Crystal, Theory, Remark, Schottky barrier height for electrons [eV], Schottky barrier height for holes [eV]
1L ZrNCl in contact with NbSe2, r²SCAN+rVV10 with HSE06 band edges, "this method failed a lab check: a barrier's change between two contacts, against spectra", 1.125, 1.756
R-3m Sb(01-15) on C2/m Zn2V2O7(110), r²SCAN+rVV10 with HSE06 band edges, this method failed a lab check: a barrier's change between two metals on one substrate, 0.39, 3.06